[HSE06] Cr3Ca2O8 in C2/m, point defect V_Ca (q = 0), 26-atom supercell: density of states within about 0.4 eV of the Fermi level = 0.022 states/eV per atom, spin polarisation near the Fermi level = 100 %, net spin moment of the cell = 10 μB, largest spin moment on one atom = 1.864 μB
[HSE12s] fcc Cu, substitutional vanadium atom, doped with 3.7% vanadium: density of states within about 0.4 eV of the Fermi level = 0.279 states/eV per atom, spin polarisation near the Fermi level = -0.16 %, net spin moment of the cell = 2.891 μB, largest spin moment on one atom = 2.523 μB
[r2SCAN] Fe3Tl2S4 in Ibam, point defect Zn_Tl, doped with 25% zinc (remark: doubtful): density of states within about 0.4 eV of the Fermi level = 0.387 states/eV per atom, spin polarisation near the Fermi level = 3.50 %, net spin moment of the cell = 7.024 μB, largest spin moment on one atom = 3.136 μB
[HSE06] YHfGe in P4/nmm, Zr substituting for Hf, 1 in 8: density of states within about 0.4 eV of the Fermi level = 0.560 states/eV per atom